Ga$_2$In$_7$Ni$_9$ (P6/mmm, No. 191) (pair: Ga In) was studied in a learned potential, in random cells that it relaxed and DFT didn't, where its ordering energy from a machine-learning potential, with cells relaxed by the potential rather than by DFT equals -7 meV/atom.

ScZr4Os5 (R-3m) (pair: Sc Zr) was studied in a learned potential, in random cells that it relaxed and DFT didn't, where its ordering energy from a machine-learning potential, with cells relaxed by the potential rather than by DFT equals 2 meV/atom.